Calculated properties

rev-vdW-DF2 run on solid Gd(C8H17N2)3 (C8H17N2 has SMILES CC[N-]C(C)=NC(C)(C)C), molecular crystal in the P21/c structure, primitive cell of 4 formula units finished: density ρ = 1.384 g/cc, lattice parameter (unique axis) = 19.348 Å